Simulation summary

Within DFT (PBEsol), Li3Sb (space group Fm-3m) is found to have a bulk modulus B0 of 34 GPa.